Task: estimate the r²SCAN+rVV10 result for the reaction B-N + NH3 → B-NH2 + H-N of one molecule with one B-N bond in amorphous sp²-bonded BN (at one 1.5 Å bond picked as typical, with the attacked B bonded to 3 N, and the leaving N to 3 B at angles of 114° and 115° to the bond, at the transition state) (remark: the glass is a bond-switching model; the highest of 2 saddles).
Answer: attacked-B Bader charge 2.26 e, Bader charge on the leaving N atom -2.09 e, net Bader charge on the reacting molecule's N -1.63 e and q_Bader(transferred H) 0.48 e